When a sheet of Mo2VS4Se2 (Cm) (2 layers) is calculated with PBE+D3(BJ), the density of states within about 0.2 eV of the Fermi energy is 0.403 states/eV per atom, the spin polarization around the Fermi energy is -9.77 % and the maximum spin magnetic moment on a single atom is 0.447 Bohr magnetons.
When LaAgO2(11-20) surface (#166) (3.8 Å film) is calculated with PBE+D3, the valence band maximum below the vacuum level is 4.63 eV.
We ran PBEsol on Sn3Si (#44) and found that its avg. distance from Sn to its 4 NNs is 2.746 angstrom.
We ran PET-MAD-S 1.6 (machine-learned potential) on the (110) surface of Heusler LiPd2Ge (Fm-3m) (6.4 Å film) and found that its γ_surf is 0.90 J m⁻².
We ran r²SCAN+D3(BJ) on TaNbW2SSe7 (#6) and found that its ΔE_f is -0.81 eV/atom.
When Zn4S3Se (#25) is calculated with r2SCAN (remark: doubtful), the hole effective mass m_h* harmonically averaged over directions is 0.384 m0.
We ran HSE06+D3(BJ) on a neutral Ga vacancy defect (Vac_Ga) (4-fold site) in Ga2CS (#156) (under +2% of biaxial strain in the (0001) plane (on the ordered crystal's own axes), 36-atom cell) and found that its computed widest band gap in the vicinity of the Fermi level is 1.239 eV, its computed energy gap between occupied and unoccupied states is 0.387 eV and its maximum spin magnetic moment on a single atom is 0.572 Bohr magnetons.
When HfSnS2Se2 (P2/m) is calculated with LDA (VWN), the density of states within about 0.2 eV of the Fermi energy is 0.219 states/eV per atom.
We ran PBE+D3(BJ) on Bi4SeS4Te (#8) and found that its avg. distance from Se to its 3 NNs is 2.852 angstrom and its avg. distance from S to its 3 NNs is 2.816 angstrom.
We ran PBE on Ga substituting for Al in zinc-blende AlP (F-43m) (1 in 16) and found that its substitution energy E_sub is 0.46 eV.
When Li2PdAl (#216) is calculated with PBE (remark: doubtful), the density of states within about 0.4 eV of the Fermi energy is 0.379 states/eV per atom.
When a Ga substitutional on Al (Ga_Al) in A15 V3Al (25% Ga) is calculated with r2SCAN (remark: doubtful), the density of states within about 0.4 eV of the Fermi energy is 1.149 states/eV per atom, the spin polarization around the Fermi energy is -21.28 % and the net spin magnetisation per cell is 7.279 Bohr magnetons.
When Cu substituting for Zn in a sheet of ZnGa2S4 (1 in 4) is calculated with PBEsol, the work function Φ is 4.81 eV.
When TiTaC2(11-20) surface (#166) (4.6 Å film) is calculated with PBEsol, the density of states within about 0.2 eV of the Fermi energy is 0.506 states/eV per atom.
We ran r²SCAN+rVV10 on lithium oxychloride (Li3OCl) (#221) and found that its computed widest band gap in the vicinity of the Fermi level is 5.492 eV and its computed energy gap between occupied and unoccupied states is 5.492 eV.
When a neutral Mg vacancy in Mg2GeO4 (Fd-3m) (28-atom cell) is calculated with MS2, the net spin magnetisation per cell is 2 Bohr magnetons and the maximum spin magnetic moment on a single atom is 0.346 Bohr magnetons.